| formula | space group | case | functional | remark | total magnetic moment per atom [μB/atom] |
|---|---|---|---|---|---|
| VO2 (vanadium(IV) oxide) | P3121 | - | GGA-PBEsol | - | 0.33 |
| Pb2MnHgO4 | P4/mmm | at 2.5 GPa | RPBE | - | 0.00 |
| CoRu | R-3m | in the CoFe lattice | GGA-PBE | - | 0.00 |
| cubic rubidium trifluoromanganate | - | +2% biaxial strain parallel to (001), zero out-of-plane strain | AM05 | - | 0.00 |
| VSnAs2Cl2 | P2/m | - | rVV10 | - | 0.15 |
| CoMnFeS4 | Imma | - | WC | not the ground state | 0.65 |
| KNi2F5 | Imma | - | PBE+U | - | 0.50 |
| TiVO4 | P21/c | - | revPBE | - | 0.17 |
| Ta5Cr3Al2C6 | P3m1 | -1.5% biaxial strain parallel to (0001) | GGA-PBE | doubtful | 0.28 |
| PrBi2O4I | P4/mmm | at p = 8 GPa | GGA-PBEsol | - | 0.23 |
| CsInV2O7 | P2/c | - | PBE+U | - | 0.00 |
| CaMnO2 | C2/m | - | PBE+U | - | 0.00 |
| Sr2TiCrTe6 | P-3m1 | - | GGA-PBEsol | - | 0.27 |
| LaNiIn3 | Pm-3m | - | GGA-PBE | - | 0.00 |
| VCuBr2F | P2/m | at p = 2.5 GPa | GGA-PBEsol | - | 0.60 |
| Mg2CrNO6 | Cmcm | - | r2SCAN meta-GGA | - | 0.00 |
| RbFe2S3 | Cmcm | +1.6% strain along [100], no Poisson relaxation | r2SCAN meta-GGA | - | 0.83 |
| Mn5O8 | C2/m | uniaxial strain ∥ [010]: -2.4% | GGA-PBEsol | - | 0.08 |
| SrFe3Ge4O12 | C2 | - | PBE+U | - | 0.20 |
| Al2RuFeO6 | R3 | - | GGA-PBEsol | doubtful | 0.33 |
| Ni9GaAl2 | P4/mmm | uniaxial strain ∥ [100]: +1% | DFT-LDA | - | 0.08 |
| SrMnO3 | Pm-3m | at 4.5 GPa | DFT-LDA | - | 0.59 |
| O1-cobalt(IV) oxide | - | - | LDA+U | - | 0.33 |
| cubic caesium manganese fluoride | Pm-3m | - | r2SCAN meta-GGA | not the ground state | 1.00 |
| Pb2ZrRuO6 | R3m | in the Pb2ZrSnO6 lattice | GGA-PBE | - | 0.20 |
| CuFeSe2 (copper iron diselenide) | R-3m | initial space group R-3m | PW91 | - | 0.64 |
| HfFeNO | R3m | - | rSCAN | - | 0.75 |
| FeCo2Pt | Cm | -0.75% uniaxial strain along [001] | GGA-PBE | - | 1.61 |
| CaSc2FeO6 | R-3 | in the CaLa2FeO6 lattice | GGA-PBEsol | - | 0.20 |
| Sr3Hf2RuO9 | P4/mmm | in the Sr3Ti2RuO9 lattice | r2SCAN meta-GGA | - | 0.14 |
| LuCo3B2 | P6/mmm | in the LuOs3B2 lattice | GGA-PBEsol | - | 0.10 |
| Sr2HfRuO6 | C2/m | - | RPBE | - | 0.20 |